First-principles data

According to dielectric-dependent r2SCAN hybrid on r2SCAN geometries, interstitial V at the 90° Shockley partial in Si [Fd-3m] (Burgers vector 1/6⟨112⟩, line along ⟨110⟩, glide plane (111), core structure: glide set, with the double-period reconstruction, one defect per 15.4 Å of line) (remark: the same calculation in r2SCAN missed its lab check) has a segregation energy to the dislocation for charge state +1, sign chosen so that positive means attraction of 0.41 eV.
At the dielectric-dependent r2SCAN hybrid on r2SCAN geometries level, P substituting for C at an undissociated screw dislocation in carborundum [F-43m, #216] (Burgers vector 1/2⟨110⟩, line along ⟨110⟩, core structure: glide set, reconstructed with a double period, one defect per 12.3 Å of line) (remark: the same calculation in r2SCAN missed its lab check in Si) shows a segregation energy to the dislocation for charge state +1, sign chosen so that positive means attraction of 1.46 eV.
At the HSE06 on r2SCAN geometries level, interstitial Cu at the perfect screw dislocation in GaAs [F-43m] (Burgers vector 1/2⟨110⟩, line along ⟨110⟩, core structure: glide set, reconstructed with a double period, one defect per 16.0 Å of line) (remark: the same calculation in r2SCAN missed its lab check in Si; the core shifts or is rebuilt, so it depends on the defects' spacing) shows a binding energy to the dislocation (positive = attractive) at a Fermi level 0.17 eV above the VBM of 0.84 eV and a binding energy to the dislocation (positive = attractive) at a Fermi level 1.16 eV above the VBM of 1.72 eV.
At the r2SCAN level, F_i at the P-terminated core of the 90° Shockley partial in indium monophosphide [F-43m, #216] (Burgers vector 1/6⟨112⟩, line along ⟨110⟩, glide plane (111), core structure: glide set, with the double-period reconstruction, one defect per 16.7 Å of line) (remark: this method missed its lab check in Si; includes the potential of a charged line, which depends on the cell) shows a segregation energy to the dislocation for charge state -1, sign chosen so that positive means attraction of 0.81 eV.